intermediate in the aqueous oxidation of the Ge-Si bond of GeH2(SiH3)-SiH3 (a cluster model of SiGe) by HO2⁻, 3 further explicit waters, etchant at 1 mol/L, multistep oxidation; at this point: with the bond whole / ωB97M-V/SMD//B3LYP-D4 / Ge-Si Wiberg bond order (bond to the leaving group): 0.68 / intrinsic atomic orbital charge on the central Ge: -0.14 e / intrinsic atomic orbital charge on the leaving Si: 0.73 e
the third transition state in the aqueous cleavage of the Ge-Si bond of Ge(SiH3)F2-SiH3 (a cluster model of SiGe) by HF2⁻, 3 further explicit waters, etchant at 1 mol/L, associative path; at this point: Ge-F forms and H transfer / ωB97M-V/SMD//B3LYP-D4 / Ge-Si Wiberg bond order (bond to the leaving group): 0.86 / intrinsic atomic orbital charge on the central Ge: 1.11 e / intrinsic atomic orbital charge on the leaving Si: 0.29 e / Ge-F Wiberg bond order (forming bond): 0.46
the second transition state in the aqueous cleavage of the Ge-Si bond of Ge(SiH3)(OH)2-SiH3 (a cluster model of SiGe) by HO2⁻ (keeping its O-O bond), 3 further explicit waters, etchant at 1 mol/L, associative path; at this point: Ge-Si breaks and H transfer / ωB97M-V/SMD//B3LYP-D4 / Ge-Si Wiberg bond order (bond to the leaving group): 0.05 / intrinsic atomic orbital charge on the central Ge: 1.27 e / intrinsic atomic orbital charge on the leaving Si: -0.01 e
transition state in the aqueous cleavage of the Ge-Si bond of Ge(GeH3)2(OH)-SiH3 (a cluster model of SiGe) by water, 3 further explicit waters, in pure water, direct path with no adduct; at this point: Ge-O forms, Ge-Si breaks and H transfer / ωB97M-V/SMD//B3LYP-D4 / Ge-Si Wiberg bond order (bond to the leaving group): 0.21 / intrinsic atomic orbital charge on the central Ge: 0.81 e / intrinsic atomic orbital charge on the leaving Si: -0.23 e / Ge-O Wiberg bond order (forming bond): 0.51
first intermediate in the aqueous oxidation of the Ge-Si bond of Ge(SiH3)(OH)2-SiH3 (a cluster model of SiGe) by peracetic acid, 3 further explicit waters, etchant at 1 mol/L, multistep oxidation; at this point: adduct / ωB97M-V/SMD//B3LYP-D4 / Ge-Si Wiberg bond order (bond to the leaving group): 0.93 / intrinsic atomic orbital charge on the central Ge: 0.80 e / intrinsic atomic orbital charge on the leaving Si: 0.45 e
second transition state in the aqueous oxidation of the Ge-Si bond of Ge(OSiH3)(SiH3)2-SiH3 (a cluster model of SiGe under its native oxide) by HO2⁻, 3 further explicit waters, etchant at 1 mol/L, multistep oxidation; at this point: Si-O forms and Ge-O breaks / ωB97M-V/SMD//B3LYP-D4 / Ge-Si Wiberg bond order (bond to the leaving group): 0.93 / intrinsic atomic orbital charge on the central Ge: 0.29 e / intrinsic atomic orbital charge on the leaving Si: 0.52 e
intermediate in the aqueous cleavage of the Ge-Si bond of GeF3-SiH3 (a cluster model of SiGe) by water, 3 further explicit waters, in pure water, associative path; at this point: adduct / ωB97M-V/SMD//B3LYP-D4 / Ge-Si Wiberg bond order (bond to the leaving group): 0.91 / intrinsic atomic orbital charge on the central Ge: 1.45 e / intrinsic atomic orbital charge on the leaving Si: 0.45 e / Ge-O Wiberg bond order (new bond): 0.37
the first transition state in the aqueous oxidation of the Ge-Si bond of Ge(SiH3)2F-SiH3 (a cluster model of SiGe) by peracetic acid, 3 further explicit waters, etchant at 1 mol/L, multistep oxidation; at this point: Si-O forms and H transfer / ωB97M-V/SMD//B3LYP-D4 / Ge-Si Wiberg bond order (bond to the leaving group): 0.93 / intrinsic atomic orbital charge on the central Ge: 0.33 e / intrinsic atomic orbital charge on the leaving Si: 0.54 e
the second transition state in the aqueous cleavage of the Ge-Si bond of Ge(SiH3)(OH)2-SiH3 (a cluster model of SiGe) by water, 3 further explicit waters, in pure water, associative path; at this point: Ge-Si breaks / ωB97M-V/SMD//B3LYP-D4 / Ge-Si Wiberg bond order (bond to the leaving group): 0.17 / intrinsic atomic orbital charge on the central Ge: 1.26 e / intrinsic atomic orbital charge on the leaving Si: -0.26 e
the first transition state in the aqueous cleavage of the Ge-Si bond of Ge(OH)2F-SiH3 (a cluster model of SiGe) by water, 3 further explicit waters, in pure water, associative path; at this point: Ge-O forms and 2 H transfers / ωB97M-V/SMD//B3LYP-D4 / Ge-Si Wiberg bond order (bond to the leaving group): 0.90 / intrinsic atomic orbital charge on the central Ge: 1.35 e / intrinsic atomic orbital charge on the leaving Si: 0.40 e / Ge-O Wiberg bond order (forming bond): 0.49
the first transition state in the aqueous cleavage of the Ge-Si bond of Ge(SiH3)(OH)2-SiH3 (a cluster model of SiGe) by HF2⁻, 2 further explicit waters, etchant at 1 mol/L, associative path; at this point: Ge-F forms and 3 H transfers / ωB97M-V/SMD//B3LYP-D4 / Ge-Si Wiberg bond order (bond to the leaving group): 0.95 / intrinsic atomic orbital charge on the central Ge: 0.83 e / intrinsic atomic orbital charge on the leaving Si: 0.45 e / Ge-F Wiberg bond order (forming bond): 0.05
first transition state in the aqueous oxidation of the Ge-Si bond of Ge(SiH3)F2-SiH3 (a cluster model of SiGe) by H2O2, 3 further explicit waters, etchant at 1 mol/L, multistep oxidation; at this point: Si-O forms, Ge-Si breaks and H transfer / ωB97M-V/SMD//B3LYP-D4 / Ge-Si Wiberg bond order (bond to the leaving group): 0.44 / intrinsic atomic orbital charge on the central Ge: 0.69 e / intrinsic atomic orbital charge on the leaving Si: 0.83 e
first intermediate in the aqueous cleavage of the Ge-Si bond of GeH(OH)2-SiH3 (a cluster model of SiGe) by F⁻, 3 further explicit waters, etchant at 1 mol/L, associative path; at this point: adduct / ωB97M-V/SMD//B3LYP-D4 / Ge-Si Wiberg bond order (bond to the leaving group): 0.94 / intrinsic atomic orbital charge on the central Ge: 1.03 e / intrinsic atomic orbital charge on the leaving Si: 0.40 e / Ge-F Wiberg bond order (new bond): 0.29
first transition state in the aqueous oxidation of the Ge-Si bond of GeH(GeH3)2-SiH3 (a cluster model of SiGe) by HO2⁻, 3 further explicit waters, etchant at 1 mol/L, multistep oxidation; at this point: Si-O forms / ωB97M-V/SMD//B3LYP-D4 / Ge-Si Wiberg bond order (bond to the leaving group): 0.97 / intrinsic atomic orbital charge on the central Ge: -0.03 e / intrinsic atomic orbital charge on the leaving Si: 0.50 e
first activated complex in the rupture of the Ge-Si bond of the SiGe model cluster GeH(SiH₃)₂-SiH₃ by the F⁻ anion in aqueous medium, 3 further explicit waters, etchant at 1 mol/L, direct path with no adduct; at this point: Ge-F forms, Ge-O forms and Ge-Si breaks / ωB97M-V/SMD//B3LYP-D4 / Ge-Si Wiberg bond order (bond to the leaving group): 0.04 / intrinsic atomic orbital charge on the central Ge: 0.50 e / intrinsic atomic orbital charge on the leaving Si: -0.26 e
intermediate in the aqueous oxidation of the Ge-Si bond of Ge(SiH3)(OH)2-SiH3 (a cluster model of SiGe) by HO2⁻, 4 further explicit waters, etchant at 1 mol/L, multistep oxidation; at this point: with the bond whole / ωB97M-V/SMD//B3LYP-D4 / Ge-Si Wiberg bond order (bond to the leaving group): 0.87 / intrinsic atomic orbital charge on the central Ge: 0.76 e / intrinsic atomic orbital charge on the leaving Si: 0.56 e
transition state in the aqueous cleavage of the Ge-Si bond of GeH2(OH)-SiH3 (a cluster model of SiGe) by HF, 3 further explicit waters, etchant at 1 mol/L, direct path with no adduct; at this point: Ge-F forms, Ge-Si breaks and 4 H transfers / ωB97M-V/SMD//B3LYP-D4 / Ge-Si Wiberg bond order (bond to the leaving group): 0.06 / intrinsic atomic orbital charge on the central Ge: 1.23 e / intrinsic atomic orbital charge on the leaving Si: -0.21 e / Ge-F Wiberg bond order (forming bond): 0.59